First-principles data

## CaRuZn (Imma)
HSE06 results
density of states within about 0.2 eV of the Fermi level: 0.412 states/eV per atom

## Zn3CaO4 (P-4m2, #115)
LDA results
volume: 12.4 Å³/atom

## rutile GeO2 (P42/mnm), +1.6% uniaxial strain along [110]
r²SCAN results
energy relative to the unstrained cell: 3.045 meV/atom
uniaxial stress, positive in tension: 6.959 GPa

## InGaNBi (P3m1, #156)
r²SCAN results
theoretical band gap: 0.00 eV